DFT results

Calculations on Cmcm CaTi2O4(001) on I4/mcm CuAl2(101) with r²SCAN+rVV10 yield a W_sep of 1.55 J/m², a d_min (film–substrate) of 1.81 Å and a ΔΦ (film relative to the substrate) of -1.79 eV.

Calculations on orthorhombic AlGaN2(100) [wurtzite (11-20)] on a tetragonal Si3Ge(112) [diamond structure (110)] substrate with r²SCAN+rVV10 yield a W_sep of 2.36 J/m², a d_min (film–substrate) of 1.78 Å and an interfacial dipole shift of -0.565 eV.

Calculations on Fm-3m CeO2(110) on Cmc21 ZrGeTe4(010) with r²SCAN+rVV10 yield a W_sep of 0.276 J/m², a d_min (film–substrate) of 1.97 Å and an interfacial dipole shift of -0.825 eV.

Calculations on hexagonal MoSe2(0001) on a rhombohedral Ba3V2O8(0001) substrate with r²SCAN+rVV10 yield a W_sep of 0.331 J/m², a d_min (film–substrate) of 3.58 Å and an interfacial dipole shift of 0.447 eV.

With r²SCAN+rVV10, we obtain for cubic YB6(110) on a cubic Mo3Al2C(110) substrate a W_sep of 3.58 J/m², a d_min (film–substrate) of 2.11 Å and a ΔΦ (film relative to the substrate) of 1.17 eV.

Calculations on cubic Mg2Sn(110) on a cubic BaTe(100) substrate with r²SCAN+rVV10 yield a W_sep of 0.460 J/m², a d_min (film–substrate) of 2.94 Å and an interfacial dipole shift of 1.10 eV.

Calculations on GaSe(0001) (P6_3/mmc) on an orthorhombic MgGeN2(100) substrate with r²SCAN+rVV10 yield a W_sep of 0.369 J/m², a d_min (film–substrate) of 3.14 Å and an interfacial dipole shift of -0.00702 eV.

Calculations on a Pb(111) coating on Ti-terminated 211 MAX-structured Ti2SnC(0001) with r²SCAN+rVV10 yield a W_sep of 2.75 J/m², a work of adhesion (limited to the metal's work of cohesion) of 0.931 J/m², a contact angle θ of 0 deg and an interfacial spacing d of 2.43 Å.

With r²SCAN+rVV10, we obtain for rhombohedral BiAlO3(11-20) on a cubic CsHgF3(110) substrate a W_sep of 1.26 J/m², a d_min (film–substrate) of 1.75 Å and an interfacial dipole shift of 0.644 eV.

Calculations on cubic TiC(100) on a cubic Cu(110) substrate, coincidence cell 4 with r²SCAN+rVV10 yield a W_sep of 2.31 J/m², a d_min (film–substrate) of 2.01 Å and a ΔΦ (film relative to the substrate) of -0.0267 eV.

With r²SCAN+rVV10, we obtain for a Sn(100) coating on HfO2(110) (polar orthorhombic hafnia type) (remark: this method failed a lab check: a work of adhesion's change between two substrates) a W_sep of 0.870 J/m², a work of adhesion (limited to the metal's work of cohesion) of 0.872 J/m² and a contact angle θ of 62.1 deg.

Calculations on a Ni(001) coating on Hf-terminated orthorhombic perovskite-structured SrHfO3(101) with r²SCAN+rVV10 (remark: this method failed a lab check: a work of adhesion's change between two substrates) yield a W_sep of 2.12 J/m², a work of adhesion (limited to the metal's work of cohesion) of 2.12 J/m² and a contact angle θ of 106 deg.

Calculations on cubic Ca(111) on a hexagonal Ti2AlN(0001) substrate with r²SCAN+rVV10 yield a W_sep of 2.29 J/m², a d_min (film–substrate) of 3.01 Å and a ΔΦ (film relative to the substrate) of -1.75 eV.

With r²SCAN+rVV10, we obtain for tetragonal ZnSnAs2(110) on a monoclinic BiSe2(100) substrate a W_sep of 0.932 J/m², a d_min (film–substrate) of 2.44 Å and an interfacial dipole shift of -0.654 eV.

Calculations on hexagonal HfB2(0001) on a cubic Ca(100) substrate, coincidence cell 3 with r²SCAN+rVV10 yield a W_sep of 3.47 J/m², a d_min (film–substrate) of 2.54 Å and a ΔΦ (film relative to the substrate) of 3.29 eV.

Calculations on Pm-3m Pd3Sn(100) on Fm-3m TaN(100) with r²SCAN+rVV10 yield a W_sep of 2.85 J/m², a d_min (film–substrate) of 2.38 Å and a ΔΦ (film relative to the substrate) of 1.90 eV.

With r²SCAN+rVV10, we obtain for orthorhombic Ni2Si(001) on a monoclinic NiWO4(120) substrate (remark: this method failed a lab check: work of separation) a W_sep of 1.38 J/m².

Calculations on cubic LaMg3(110) on a cubic ThTe(110) substrate with r²SCAN+rVV10 yield a W_sep of 1.66 J/m², a d_min (film–substrate) of 3.32 Å and a ΔΦ (film relative to the substrate) of 0.894 eV.

Calculations on cubic PbS(110) on a tetragonal CsAuCl3(100) substrate, coincidence cell 2 with r²SCAN+rVV10 yield a W_sep of 0.287 J/m², a d_min (film–substrate) of 2.98 Å and an interfacial dipole shift of -0.857 eV.

Calculations on tetragonal Sn(100) on a cubic HoMg(100) substrate, coincidence cell 2 with r²SCAN+rVV10 yield a W_sep of 2.43 J/m², a d_min (film–substrate) of 2.94 Å and a ΔΦ (film relative to the substrate) of 1.11 eV.

Calculations on Immm Nb3B4(011) on Pnnm FeSe2(010) with r²SCAN+rVV10 (remark: this method failed a lab check: work of separation) yield a W_sep of 3.10 J/m².

With r²SCAN+rVV10, we obtain for orthorhombic AlGaN2(100) [wurtzite (11-20)] on an orthorhombic CaNb2O6(010) substrate a W_sep of 2.57 J/m², a d_min (film–substrate) of 1.76 Å and an interfacial dipole shift of -0.538 eV.

With r²SCAN+rVV10, we obtain for hexagonal Tc(0001) on an orthorhombic Zn2PN3(100) substrate (remark: this method failed a lab check: work of separation) a W_sep of 2.32 J/m².

With r²SCAN+rVV10, we obtain for tetragonal AlInAs2(100) [zincblende (110)] on a tetragonal Ba2ZnN2(110) substrate, coincidence cell 2 a W_sep of 1.18 J/m², a d_min (film–substrate) of 1.88 Å and an interfacial dipole shift of 2.69 eV.